- scandium indium nitride ScInN2 (P4/nmm), ε_biax = -0.75% in the (001) plane: PBEsol on HSE06 bands + SOC electron mobility at 300 K (normal to the strained plane) 0.001 cm²/(V s), hole mobility at 300 K (normal to the strained plane) 0.340 cm²/(V s)
- SiC (P42/mnm), +1.6% biaxial strain in the (001) plane: PBEsol on HSE06 bands + SOC (remark: doubtful) electron mobility at 300 K (normal to the strained plane) 1132 cm²/(V s), hole mobility at 300 K (mean over directions) 346.9 cm²/(V s), hole mobility at 300 K (in the strained plane, on average) 468.4 cm²/(V s), hole mobility at 300 K (normal to the strained plane) 103.8 cm²/(V s); vs lab value: unstrained SiC (hexagonal, P63mc): electron mobility 0.04 m²/(V s); unstrained SiC (phase not stated): hole mobility 40 cm²/(V s) (300 K, drift mobility, purest material)